First-principles data

Calculations on a-Si–Y–O–N (27.9 at.% Si, 12.5 at.% Y, 29.8 at.% O and 29.8 at.% N) with r2SCAN+rVV10 (remark: a learned potential made the glass) yield a volumetric mass density of 3.680 g/cc, a Young modulus of 136 GPa, an avg. CN of cations of 4.80, a mean bond distance of 1.992 Å and a formation energy per atom (E_form) of -2.26 eV per atom.
Calculations on a-GeSbSe (atomic ratio Ge:Sb:Se = 18:20:62) with r2SCAN+rVV10 (remark: a learned potential made the glass) yield a volumetric mass density of 4.714 g/cc, a Young modulus of 18.4 GPa, an average coordination number of 2.63, a mean bond distance of 2.506 Å and a formation energy per atom (E_form) of -0.201 eV per atom.
With r2SCAN+rVV10, we obtain for amorphous Si32Te50S18 (remark: a learned potential made the glass) a volumetric mass density of 3.856 g/cc, a Young modulus of 15.5 GPa, an average coordination number of 2.66, a mean bond distance of 2.439 Å and a formation energy per atom (E_form) of -0.151 eV per atom.
With r2SCAN+rVV10, we obtain for amorphous Sb35Ge15Se50 (remark: a learned potential made the glass) a volumetric mass density of 5.188 g/cc, a Young modulus of 23.2 GPa, an average coordination number of 2.75, a mean bond distance of 2.612 Å and a formation energy per atom (E_form) of -0.125 eV per atom.
Calculations on FeCoB metallic glass (atomic ratio Fe:Co:B = 68:10:22) with r²SCAN (remark: a learned potential made the glass) yield a volumetric mass density of 7.426 g/cc, an average coordination number of 12.1, a mean bond distance of 2.452 Å and a formation energy per atom (E_form) of 0.00221 eV per atom.
With r2SCAN+rVV10, we obtain for a-Zn–Si–Ga–O (25.2 at.% Zn, 11.9 at.% Si, 5.5 at.% Ga and 57.4 at.% O) (remark: a learned potential made the glass) a volumetric mass density of 4.372 g/cc, a Young modulus of 81.1 GPa, an avg. CN of cations of 4.16, a mean bond distance of 1.874 Å and a formation energy per atom (E_form) of -2.12 eV per atom.
Calculations on amorphous Al40.5Si33.5La26 oxide with a learned potential yield a volumetric mass density of 3.716 g/cc, a total atomic number density of 71.82 atoms/nm³ and a cation coordination number (average) of 4.924.
Calculations on CaMgLa metallic glass (atomic ratio Ca:Mg:La = 70:25:5) with r²SCAN (remark: a learned potential made the glass) yield a volumetric mass density of 1.804 g/cc, an average coordination number of 12.3, a mean bond distance of 3.758 Å and a formation energy per atom (E_form) of 0.0349 eV per atom.